SrYAgSSe2 [Cmcm] by PET-MAD-S 1.6+D3(BJ) (machine-learned potential) → bulk elastic modulus 54 GPa